DFT results

[PBEsol on rescaled r2SCAN geometries] AlN (aluminium nitride) (space group P6_3mc, No. 186), brittle cleavage along a (10-10) sheet of Ge solutes occupying Al lattice sites, hexagonal wurtzite, germanium sheet concentration 1.62 atoms per nm² or 1 for every 4 primitive 2D cells, uncharged cell, split between atomic planes spaced 1.79 Å, each surface exposing both Al and N (remark: not checked against measurements): change in rigid work of separation per Ge atom relative to the pure crystal = -2.49 eV, rigid-block cohesive strength estimated at the separation of maximum traction in r2SCAN = 37.3 GPa, relative shift of the maximum traction from the pure-crystal value, estimated at the opening of maximum traction in r2SCAN = -11.3 %